formula; space group; case; theory; result
HfTa2C2; Immm; -; PBEsol; "density of states within about 0.2 eV of the Fermi level 0.302 states/eV per atom; shear modulus (Hill average) 145.1 GPa; Young's modulus (Hill average) 360.0 GPa; Poisson's ratio (Hill average) 0.241; longitudinal speed of sound in a polycrystal 5.522 km/s; transverse speed of sound in a polycrystal 3.227 km/s"
Nb5S4(101); I4/m; 9.3 Å film; r²SCAN+SOC; density of states within about 0.2 eV of the Fermi level 0.586 states/eV per atom
MgScPt(001); Pnma; 8.3 Å film; PBEsol; density of states within about 0.2 eV of the Fermi level 0.697 states/eV per atom
face-centered cubic Ir(311); -; 13.9 Å film; HSE06; density of states within about 0.2 eV of the Fermi level 0.783 states/eV per atom